## KLiNb<sub>2</sub>O<sub>6</sub> [C2, no. 5], ε<sub>biax</sub> = +2.4% in the (001) plane
r²SCAN results
remark: doubtful
conduction-band effective mass: 2.79 m₀

## IrCoAl<sub>2</sub> [P4/mmm, no. 123], -1% [110] uniaxial strain
PBEsol results
average Poisson strain: 0.249 %

## BaPd<sub>2</sub>CS [P4mm, no. 99]
PET-MAD-S 1.6 (machine-learned potential) results
remark: without LO-TO splitting
highest phonon wavenumber at q = 0 (without LO–TO splitting): 409 cm^-1

## CuV<sub>2</sub>O<sub>6</sub> [P-1, no. 2], ε<sub>biax</sub> = +0.75% in the (010) plane
PBE results
magnetic moment per atom: 0.11 μB per atom

## GaAlAs2 [R3m], -1.6% biaxial strain in the (0001) plane
PBEsol results
remark: without LO-TO splitting
highest phonon wavenumber at q = 0 (without LO–TO splitting): 376 cm^-1

## hcp Mg
PBE+D3 results
density of electronic states g(E) within roughly 0.2 eV on either side of the Fermi level: 0.421 states/eV per atom

## trigonal BaSi<sub>2</sub> [P-3m1, no. 164], +3% shear, axes [11-20] and [0001]
PBE+D3 results
density of electronic states g(E) within roughly 0.2 eV on either side of the Fermi level: 0.266 states/eV per atom
strain energy: 3.555 meV atom⁻¹
shear stress: 1.494 GPa

## B4 MgO, -1.6% [1-100] uniaxial strain
PBE0@PBE results
calculated minimum vertical band gap: 5.870 eV
experimental value: unstrained MgO (rock-salt, Fm-3m): band gap 7.8 eV (approximate)

## KLaZr<sub>2</sub>O<sub>6</sub> [P4/mmm, no. 123], under an applied pressure of 10 GPa
PBEsol results
calculated band-gap energy: 3.09 eV

## Li<sub>2</sub>CuBi [Fm-3m, no. 225]
PBE results
formation enthalpy: -0.22 eV per atom

## AlPb2TaO6 [Fm-3m]
r²SCAN results
ρ<sub>calc</sub>: 9.864 g/cm3
average nearest-neighbor distance: 2.105 Å
length of lattice vector a: 7.850 Å
average of the 6 shortest interatomic distances from the Al site: 1.929 Å

## TiNb<sub>3</sub>Ru<sub>4</sub> [P4/mmm, no. 123], (001)-plane biaxial strain: -3.6%, cell clamped out of plane
PBE results
average nearest-neighbor distance: 2.628 Å
shortest Nb–neighbor distance in the first coordination shell: 2.662 Å
first-shell Nb bond distance (max.): 3.083 Å